Simulation summary

| formula | symmetry | system | functional | hole mass (harmonic mean over directions) [m_e] | energy relative to the unstrained cell [meV/atom] | uniaxial stress, positive in tension [GPa] |
|---|---|---|---|---|---|---|
| BaLa2O4 | No. 63 | uniaxial [100] strain of -0.75% | PBEsol | 1.723 | 0.549 | -1.199 |